According to DFT (LDA), Al-doped anatase TiO$_2$ with 2 Al substituting for Ti and 1 oxygen vacancy per 12 formula units (one quasi-random cell, stress-free, space group P1, the ideal anatase cell's axes a ≤ b) (remark: the same calculation in r2SCAN+rVV10 missed its lab check) has a soft-mode frequency (E ∥ a) of 481 cm⁻¹ and a c-axis soft-mode contribution normalized to the c-axis ionic dielectric constant of 0.14.
According to DFT-PBEsol, Sr$_4$Zr$_3$O$_{10}$ in the Ruddlesden-Popper structure ((001) film at -2% biaxial strain, space group P21/c, the ideal Ruddlesden-Popper cell's axes a ≤ b) (remark: the same calculation in r2SCAN+rVV10 missed its lab check; the Ruddlesden-Popper cell can't hold tilts that may lower it; r2SCAN+rVV10 missed a lab check of how strain shifts anatase's soft mode) has a soft-mode frequency (E ∥ a) of 78 cm⁻¹, a soft-mode frequency (E ∥ b) of 78 cm⁻¹, a soft-mode frequency along the c axis of 155 cm⁻¹, a relative weight of the soft mode in the phonon part of the permittivity (E ∥ a) of 0.10, a soft-mode dielectric strength normalised to the sum over all polar phonons (E ∥ b) of 0.10 and a c-axis soft-mode contribution normalized to the c-axis ionic dielectric constant of 0.13.
At the DFT-PBEsol level, Ba/Zr co-doped SrTiO$_3$ perovskite (2 Ba replacing Sr and 2 Zr replacing Ti per 8 f.u.) (one quasi-random cell, stress-free, space group Cc, pseudocubic axes a ≤ b ≤ c) (remark: the same calculation in r2SCAN+rVV10 missed its lab check; the cell is polar, so this may be a frozen ferroelectric's response; omits the quantum motion that keeps real SrTiO3 non-polar) shows a soft-mode frequency (E ∥ a) of 185 cm⁻¹, a soft-mode frequency (E ∥ b) of 185 cm⁻¹, a soft-mode frequency along the c axis of 149 cm⁻¹, a relative weight of the soft mode in the phonon part of the permittivity (E ∥ a) of 0.18, a soft-mode dielectric strength normalised to the sum over all polar phonons (E ∥ b) of 0.18 and a c-axis soft-mode contribution normalized to the c-axis ionic dielectric constant of 0.15.
At the DFT-PBEsol level, perovskite SrHfO$_3$ with 1 Zn and 2 Ta both substituting for Hf per 8 formula units (lowest arrangement found, stress-free, space group P-1, pseudocubic axes a ≤ b ≤ c) (remark: the same calculation in r2SCAN+rVV10 missed its lab check) shows a soft-mode frequency (E ∥ a) of 198 cm⁻¹, a soft-mode frequency (E ∥ b) of 129 cm⁻¹, a soft-mode frequency along the c axis of 156 cm⁻¹, a relative weight of the soft mode in the phonon part of the permittivity (E ∥ a) of 0.13, a soft-mode dielectric strength normalised to the sum over all polar phonons (E ∥ b) of 0.12 and a c-axis soft-mode contribution normalized to the c-axis ionic dielectric constant of 0.12.